Computed values

According to rev-vdW-DF2, Ni/Si-terminated NiSi(111) with adsorbed CH3CH(CH3)NCHCH3 (remark: this method missed its lab check on binding energies) has a harmonic free energy of adsorption at 10 Pa (200 °C) of -0.67 eV, a harmonic free energy of adsorption at 10 Pa (300 °C) of -0.37 eV and a harmonic free energy of adsorption at 10 Pa (400 °C) of -0.06 eV.
At the rev-vdW-DF2 level, the CH2CH2CH2CHCH ring adsorbed on Ru(10-15) (remark: this method missed its lab check on binding energies) shows a harmonic free energy of adsorption at 10 Pa (200 °C) of -0.67 eV, a harmonic free energy of adsorption at 10 Pa (300 °C) of -0.40 eV and a harmonic free energy of adsorption at 10 Pa (400 °C) of -0.13 eV.
At the optB88-vdW//rev-vdW-DF2 level, BHF2 adsorbed on Mo(111) (remark: the same calculation in rev-vdW-DF2 missed its lab check on binding energies) shows a harmonic free energy of adsorption at 10 Pa (200 °C) of 0.02 eV, a harmonic free energy of adsorption at 10 Pa (300 °C) of 0.27 eV and a harmonic free energy of adsorption at 10 Pa (400 °C) of 0.52 eV.
At the r2SCAN+rVV10//rev-vdW-DF2 level, (CH3)3CNH2 on Si-terminated Mo3Si(110) (remark: the same calculation in rev-vdW-DF2 missed its lab check on binding energies) shows a harmonic free energy of adsorption at 10 Pa (200 °C) of 0.06 eV, a harmonic free energy of adsorption at 10 Pa (300 °C) of 0.33 eV and a harmonic free energy of adsorption at 10 Pa (400 °C) of 0.60 eV.
According to optB88-vdW//rev-vdW-DF2, adsorbed ZnF2 on Ir(111) (remark: the same calculation in rev-vdW-DF2 missed its lab check on binding energies) has a harmonic free energy of adsorption at 10 Pa (200 °C) of -0.31 eV, a harmonic free energy of adsorption at 10 Pa (300 °C) of -0.10 eV and a harmonic free energy of adsorption at 10 Pa (400 °C) of 0.11 eV.
At the optB88-vdW//rev-vdW-DF2 level, Co(iPr-amd)2 adsorbed on Al/Co-terminated CoAl(110) (iPr-amd: N,N'-diisopropylacetamidinate) (remark: the same calculation in rev-vdW-DF2 missed its lab check on binding energies; the program warned about an electronic state) shows a harmonic free energy of adsorption at 10 Pa (200 °C) of -1.30 eV, a harmonic free energy of adsorption at 10 Pa (300 °C) of -0.95 eV and a harmonic free energy of adsorption at 10 Pa (400 °C) of -0.60 eV.
According to RPBE//rev-vdW-DF2, Mo/N-terminated β-Mo2N(001) with adsorbed MoOCl4 (remark: the same calculation in rev-vdW-DF2 missed its lab check on binding energies; some starts fell apart, so it may be short-lived) has a harmonic free energy of adsorption at 10 Pa (200 °C) of -2.87 eV, a harmonic free energy of adsorption at 10 Pa (300 °C) of -2.58 eV and a harmonic free energy of adsorption at 10 Pa (400 °C) of -2.29 eV.
According to optB88-vdW//rev-vdW-DF2, NbF5 on Si-terminated NbSi2(10-12) (remark: the same calculation in rev-vdW-DF2 missed its lab check on binding energies) has a harmonic free energy of adsorption at 10 Pa (200 °C) of 0.57 eV, a harmonic free energy of adsorption at 10 Pa (300 °C) of 0.84 eV and a harmonic free energy of adsorption at 10 Pa (400 °C) of 1.11 eV.
At the RPBE//rev-vdW-DF2 level, Rh(CH2CHCHCH2)Cp adsorbed on Rh(211) (remark: the same calculation in rev-vdW-DF2 missed its lab check on binding energies) shows a harmonic free energy of adsorption at 10 Pa (200 °C) of 0.01 eV, a harmonic free energy of adsorption at 10 Pa (300 °C) of 0.30 eV and a harmonic free energy of adsorption at 10 Pa (400 °C) of 0.57 eV.
At the rev-vdW-DF2 level, Si/Ti-terminated Ti5Si3(0001) with adsorbed HCN (remark: this method missed its lab check on binding energies; the program warned about an electronic state) shows a harmonic free energy of adsorption at 10 Pa (200 °C) of -2.91 eV, a harmonic free energy of adsorption at 10 Pa (300 °C) of -2.65 eV and a harmonic free energy of adsorption at 10 Pa (400 °C) of -2.39 eV.
According to optB88-vdW//rev-vdW-DF2, surface-bound Cl atom on Si-terminated Mo5Si3(110) (remark: the same calculation in rev-vdW-DF2 missed its lab check on binding energies) has a harmonic free energy of adsorption at 10 Pa (200 °C) of -2.85 eV, a harmonic free energy of adsorption at 10 Pa (300 °C) of -2.64 eV and a harmonic free energy of adsorption at 10 Pa (400 °C) of -2.44 eV.
According to RPBE//rev-vdW-DF2, Hf/N-terminated HfN(100) with adsorbed CH3NCH2 (remark: the same calculation in rev-vdW-DF2 missed its lab check on binding energies; the program warned about an electronic state) has a harmonic free energy of adsorption at 10 Pa (200 °C) of -0.10 eV, a harmonic free energy of adsorption at 10 Pa (300 °C) of 0.16 eV and a harmonic free energy of adsorption at 10 Pa (400 °C) of 0.42 eV.
At the r2SCAN+rVV10//rev-vdW-DF2 level, atomic I adsorbed on Si-terminated tetragonal MoSi2(112) (remark: the same calculation in rev-vdW-DF2 missed its lab check on binding energies) shows a harmonic free energy of adsorption at 10 Pa (200 °C) of -1.80 eV, a harmonic free energy of adsorption at 10 Pa (300 °C) of -1.60 eV and a harmonic free energy of adsorption at 10 Pa (400 °C) of -1.40 eV.
At the r2SCAN+rVV10//rev-vdW-DF2 level, WOF on Si-terminated tetragonal WSi2(112) (remark: the same calculation in rev-vdW-DF2 missed its lab check on binding energies) shows a harmonic free energy of adsorption at 10 Pa (200 °C) of -4.63 eV, a harmonic free energy of adsorption at 10 Pa (300 °C) of -4.34 eV and a harmonic free energy of adsorption at 10 Pa (400 °C) of -4.04 eV.
According to rev-vdW-DF2, CoCl2 adsorbed on Co(0001) (remark: this method missed its lab check on binding energies) has a harmonic free energy of adsorption at 10 Pa (200 °C) of -2.09 eV, a harmonic free energy of adsorption at 10 Pa (300 °C) of -1.83 eV and a harmonic free energy of adsorption at 10 Pa (400 °C) of -1.57 eV.
At the rev-vdW-DF2 level, TiI4 adsorbed on Al-terminated γ-TiAl(110) (remark: this method missed its lab check on binding energies; an adsorbed state has a lower form, perhaps behind a barrier) shows a harmonic free energy of adsorption at 10 Pa (200 °C) of 0.32 eV, a harmonic free energy of adsorption at 10 Pa (300 °C) of 0.58 eV and a harmonic free energy of adsorption at 10 Pa (400 °C) of 0.84 eV.